{"compound": "N_O + H near the interface of amorphous HfO2 on amorphous In3GaZn2O8", "system": "distance from interface 1 into the amorphous In3GaZn2O8: 2.6 Å", "method": "HSE06", "remark": "one site in one model; one charge is only metastable; the glass itself may hold the carrier; the passivant doesn't stay bonded at the defect; includes a wider rearrangement of the stack; this method missed its lab check", "transition level above valence band of amorphous In3GaZn2O8 (+2/+1) [eV]": 2.42}
{"compound": "wurtzite ZnO", "space_group": "P63mc", "system": "N on O's site next to a vacancy of Zn, net spin 0 μB at charge +3 and 1 μB at charge +2, in a metastable form at charge +2", "method": "HSE06", "remark": "it has rearranged away from the named sites; the same atoms are lower as another defect; one charge is never the lowest (negative U); such values missed their lab check", "relaxation energy (charge +3, from the geometry of charge +2) [eV]": 1.38, "Huang Rhys factor (charge +3, from the geometry of charge +2)": 49, "effective phonon energy (charge +3, along the +3/+2 configuration coordinate) [meV]": 25, "effective phonon energy (charge +2, along the +3/+2 configuration coordinate) [meV]": 30}
{"compound": "amorphous In-Ga-Zn oxide (In:Ga:Zn = 5:1:3)", "system": "In atom (bonded to 5 O; to 6 O without the defect; 2.05 Å from the defect) at an O vacancy (charge 0; the missing O was bonded to 2 In and 2 Zn; nearest metals Zn at 1.5 Å, In at 1.9 Å, In at 2.0 Å, Zn at 2.9 Å and Zn at 3.5 Å)", "method": "r²SCAN", "remark": "such values missed their lab check, which had only other elements; a learned potential made the glass; the structure isn't a minimum in HSE06", "quadrupole coupling C_Q of ¹¹⁵In [MHz]": -160, "field-gradient asymmetry η": 0.78}
{"compound": "Ba:Hf0.5Zr0.5O2 in the antipolar Pbca phase, 3.12 cation% Ba, with compensating V_O on 1.56% of O sites", "system": "-2% biaxial strain relative to the polar phase's (001) plane, lowest-energy orientation for this phase, one Zr16Hf15BaO63 SQS cell", "method": "r²SCAN", "remark": "not checked against measurements", "shortest edge of the pseudocubic cell [Å]": 4.953, "middle edge of the pseudocubic cell [Å]": 5.183, "longest edge of the pseudocubic cell [Å]": 5.285}
{"compound": "a-In–Ga–Zn–O with cation ratio In:Ga:Zn = 2:1:1", "system": "O atom (bonded to 2 In and 2 Zn; 3.37 Å from the defect) at interstitial H (charge +1; as a hydroxyl; nearest metals Zn at 2.5 Å, In at 2.6 Å, Zn at 2.7 Å, Ga at 2.9 Å and Zn at 2.9 Å)", "method": "r²SCAN", "remark": "such values missed their lab check; a learned potential made the glass; includes a lasting rearrangement of the glass", "quadrupole coupling C_Q of ¹⁷O [MHz]": -1.97, "field-gradient asymmetry η": 0.84}
{"compound": "isolated Mg adatom at a close-packed step edge of Pt(100)", "method": "r2SCAN+rVV10", "remark": "the program warned about an electronic state", "energy at the step's foot relative to the terrace [eV]": -0.332}
{"compound": "c-Si", "system": "Pt at a substitutional site adjacent to S at a substitutional site (Pt_Si–S_Si), total magnetic moment 1 μB for q = -1 and 0 μB for q = -2, metastable configuration at q = -1", "method": "HSE06", "remark": "it has rearranged away from the named sites; one charge is never the lowest (negative U); such barriers missed their lab check, and real ones can be far lower", "classical capture barrier from the configuration-coordinate curves (electron capture at charge -1) [eV]": 0.49, "Marcus capture barrier (electron capture at charge -1) [eV]": 0.87, "Marcus capture barrier (hole capture at charge -2) [eV]": 0.07}
{"compound": "2H-AlN", "system": "substitutional B impurity at the Al site adjacent to a substitutional Ca impurity at the Al site (B_Al–Ca_Al), charge 0, spin 1/2, about Cs symmetry, nucleus: N with 1 B at 1.44 Å, 2 Al at 1.89 Å and 1 Ca at 2.25 Å, 3.36 Å from the atom with the most spin", "method": "DD-PBE0 on HSE06 geometries", "isotropic ¹⁴N hyperfine coupling a [MHz]": 1.23, "axial ¹⁴N hyperfine coupling b (A∥ = a + 2b) [MHz]": 1.36, "quadrupole coupling eQVzz/h of ¹⁴N [MHz]": 0.99, "net spin on the atom (in its Voronoi cell) [electrons]": 0.023}
{"compound": "gaseous Si(nBu)F3", "system": "name: butyltrifluorosilane", "method": "G0W0@ωB97X-D3(BJ)//ωB97X-D3(BJ)", "binding energy of occupied level 1 (counted from the highest, with levels of like energy grouped) [eV]": 11.7, "binding energy of occupied level 2 (counted from the highest, with levels of like energy grouped) [eV]": 12.4, "binding energy of occupied level 3 (counted from the highest, with levels of like energy grouped) [eV]": 12.6, "binding energy of occupied level 4 (counted from the highest, with levels of like energy grouped) [eV]": 13.3, "binding energy of occupied level 5 (counted from the highest, with levels of like energy grouped) [eV]": 13.5, "binding energy of occupied level 6 (counted from the highest, with levels of like energy grouped) [eV]": 14.5}
{"compound": "amine-functionalized monoclinic HfO2(001) bearing 3.8 bridging NH2 and 3.8 bridging OH groups per square nanometer", "system": "F atom (in F2N; bonded to N; F-N 1.44 Å) of reacted NF3 (split into F2N (on N) and F (on Hf)), 0.95 nm⁻² coverage", "method": "HSE06 ΔSCF on r2SCAN+rVV10 geometries", "remark": "its lab check passed, but had no case like this; the surface is metastable, as it has a lower form; other products may be lower; less sure, as electrons probably drifted into a level that the hole pulls down", "core-level F 1s binding energy (from the vacuum level of the adsorbate-free surface, calibrated to one measured line) [eV]": 691.34}
{"compound": "a-In–Ga–Zn–O with cation ratio In:Ga:Zn = 4:2:3", "system": "O atom (bonded to 2 In and 1 Ga; 3.45 Å from the defect) at an O vacancy with one H 2.8 Å away (charge -1; as H on metal; the missing O was bonded to 3 In; the metals nearest to the vacant site are In at 1.9 Å, In at 2.0 Å, In at 2.5 Å, In at 3.1 Å and In at 3.2 Å)", "method": "r²SCAN", "remark": "not checked against measurements; a learned potential made the glass; metals trap two of the electrons, and in HSE06 such forms are almost never as stable as charge +1; without the cell's charged background, about 0.2 eV higher per unit of positive charge; with the core hole its sign may differ", "initial-state O 1s binding-energy shift (relative to its element's mean in the defect-free film) [eV]": 0.17, "initial-state O 1s binding-energy shift (relative to the same atom without the defect) [eV]": 0.02}
{"compound": "reaction MoH2(cyclo[CCHCHCHCH])(Cp)* → MoH2(Cp)* + cyclo[CCHCHCHCH]* on Mo/N-terminated β-Mo2N(001)", "method": "harmonic transition-state theory on r2SCAN+rVV10//rev-vdW-DF2", "remark": "the same calculation in rev-vdW-DF2 missed its lab check on barriers; an adsorbate's ring lies on the surface, and has nearly left its metal", "log10 of the forward rate constant in s⁻¹ (200 °C)": 11.2, "log10 of the forward rate constant in s⁻¹ (300 °C)": 11.6, "log10 of the forward rate constant in s⁻¹ (400 °C)": 12.0}
{"compound": "SiH2I2* scission to SiH2I* + I* on Si-terminated IrSi (011) (axis convention b < a < c) precovered by 7.6 Si nm⁻²", "system": "1.57 nm² surface supercell", "method": "rev-vdW-DF2", "remark": "this method missed its lab check on clean surfaces' barriers; DFT didn't follow the whole path", "activation barrier from the adsorbed reactant [eV]": 0.09, "energy of the transition state relative to the gas-phase reactant [eV]": -0.52}
{"compound": "amorphous indium gallium oxide with an atomic In:Ga ratio of 1:5", "system": "In atom (bonded to 6 O at 2.05 to 2.48 Å), defect-free, melt-quenched sample 6", "method": "r2SCAN with semicore states", "remark": "such values missed their lab check, which had only other elements; a learned potential made the glass", "quadrupole coupling C_Q of ¹¹⁵In [MHz]": -251}
{"compound": "intragranular diffusion of Mn in bulk Cu", "method": "r2SCAN+rVV10", "remark": "the same calculation in r2SCAN missed its lab check", "migration barrier of the pair of substitutional Mn and a vacancy on Cu sites [eV]": 0.78}
{"compound": "Rh(100) with an adlayer of F atoms", "system": "1.16 nm² surface supercell", "method": "rev-vdW-DF2", "work function (0.9 per nm²) [eV]": 5.55, "mean Bader charge per adsorbate (0.9 per nm²) [e]": -0.61, "work function (2.6 per nm²) [eV]": 5.92, "mean Bader charge per adsorbate (2.6 per nm²) [e]": -0.59, "work function (5.2 per nm²) [eV]": 6.42, "mean Bader charge per adsorbate (5.2 per nm²) [e]": -0.58}
{"compound": "amorphous Si3N4 slab bearing 4.3 NH2 and 4.3 NH per square nanometer of surface", "system": "etch step (*N)2(*NH)Si(NH2) + HCl(g) → (*N)2(*NH)SiCl + NH3(g) (HCl replacing NH2), scission of the 1.71 Å bond at the Si with starting Si-N bonds of 1.71, 1.71, 1.81 and 1.85 Å, in-plane cell area 1.16 nm²", "method": "transition-state theory on rev-vdW-DF2//r2SCAN+rVV10", "remark": "r2SCAN+rVV10 missed its lab check on barriers; a higher saddle may lie on the way; its edge-sharing tetrahedra may be unusually reactive; one patch of a glass that a learned potential made; one site of one small amorphous model; the saddle covers only a later part of the step; the surface is metastable, as it has a lower form", "log10 of the rate of crossing the barrier in s⁻¹ (from the gas at 1 Torr, per free site, 250 °C)": -3.1, "log10 of the rate of crossing the barrier in s⁻¹ (from the gas at 1 Torr, per free site, 600 °C)": -0.9}
{"compound": "an extra Cr atom in amorphous InGaZnO4", "system": "charge +3, Fermi level at mid-gap, mean over cells' lowest sites", "method": "r²SCAN", "remark": "not checked against measurements; a learned potential made the glass", "solution energy (against bulk Cr) [eV]": -4.22, "solution energy (against a free Cr atom) [eV]": -7.71}
{"compound": "thermal ALD, Co(iPr-amd)2 → H2O2, Co on Co(0001)", "system": "doses: 10 Pa for 2 s then 100 Pa for 10 s, with 5 s purges, iPr-amd: N,N'-diisopropylacetamidinate", "method": "a mean-field microkinetic model on r2SCAN+rVV10//rev-vdW-DF2 (worse than guessing on published processes)", "remark": "this model missed its lab check; the precursor already loosens a ligand as it lands; the model has no sink for the precursor's carbon, so any that stays limits growth; the precursor may be bound too weakly, as this method favours another spin; saturation is unsure, as dense layers rebuild the surface; self-limited growth", "net Co growth per cycle (400 °C) [atoms/nm²]": 0.97}
{"compound": "•C≡Si3 center with H added close to the SiO2/4H-SiC{0001} interface of model 4", "system": "0.9 Å inside 4H-SiC from interface 2, SiO2/4H-SiC on the (000-1) C face", "method": "HISS", "remark": "one site in one model; a lower structure may be missing; the same calculation in HSE06 missed its lab check", "binding energy (positive if bound) relative to a free H atom (charge 0 before and after) [eV]": 4.47, "binding energy (positive if bound) relative to a free H atom (Fermi level at the VBM of 4H-SiC) [eV]": 4.47, "binding energy (positive if bound) relative to a free H atom (Fermi level at mid-gap of 4H-SiC) [eV]": 4.47, "binding energy (positive if bound) relative to a free H atom (Fermi level at the CBM of 4H-SiC) [eV]": 2.76}
{"compound": "amorphous indium gallium oxide with an atomic In:Ga ratio of 1:2", "system": "O atom (bonded to 1 In and 2 Ga at 1.79 to 2.10 Å), defect-free, melt-quenched sample 6", "method": "r2SCAN with semicore states", "remark": "such values missed their lab check; a learned potential made the glass; the sign means little, as η is near 1", "quadrupole coupling C_Q of ¹⁷O [MHz]": 4.59}
{"compound": "amorphous SiO2 with 4.1 F per nm²", "system": "etch step (*O)SiF3 + HF(g) + H2O(g) → *OH + H2O(g) + SiF4(g) (HF breaking the last Si-O back bond, with H2O as the proton's relay; once the site has reacted with 1 HF), at the Si that starts bonded to F at 1.56, F at 1.57, F at 1.57 and O at 1.61 Å, whose 1.61 Å bond breaks, 1.45 nm² cell", "method": "r2SCAN+rVV10", "remark": "one edge is a state of the slab's back; one patch of a glass that a learned potential made; one site of one small amorphous model; the saddle may be that of another motion; the surface is metastable, as it has a lower form", "theoretical gap of the thin slab with its surface states (at the transition state) [eV]": 6.43}
{"compound": "cleavage of the Si–N bond in the silicon nitride model cluster Si(NH2)(OH)2-NHSiH3 by aqueous OH⁻ in the presence of N(CH3)4⁺", "system": "3 more waters included explicitly, 1 mol dm⁻³ etchant with its components already associated, proceeds associatively", "method": "ωB97M-V/SMD//B3LYP-D4", "remark": "this method missed its lab check; probably overstates the barrier, as another protonated group would leave first; ωB97M-V's Si-N barriers are far below those from measured etch rates", "Gibbs energy barrier at 25 °C (largest rise from the reactants or any minimum reached first) [kJ/mol]": 64.5, "log10 of the Eyring rate per bond in s⁻¹ (25 °C, 1 mol/L of preassociated etchant)": 1.5}
{"compound": "amorphous Ga2O3", "system": "Ga atom (bonded to 4 O; 3.51 Å from the defect) at an O vacancy (charge +2; the missing O was bonded to 4 Ga; nearest metals Ga at 2.0 Å, Ga at 2.1 Å, Ga at 2.5 Å, Ga at 2.7 Å and Ga at 3.1 Å)", "method": "r²SCAN", "remark": "such values missed their lab check; a learned potential made the glass", "quadrupole coupling C_Q of ⁷¹Ga [MHz]": -15.8, "field-gradient asymmetry η": 0.70}